Computed values

## initially bare Ir(111), after adsorbing 7.9 F per nm², 0.76 nm² cell
r2SCAN+rVV10 results
total number of ruptured back bonds in the cell: 0.0

## initially bare amorphous HfO2, after replacing 5.0 O per nm² by 2 F each, 1.20 nm² cell
r2SCAN+rVV10 results
remark: a rebuilt layer, which a real surface needn't reach; one patch of a glass that a learned potential made
total number of ruptured back bonds in the cell: 1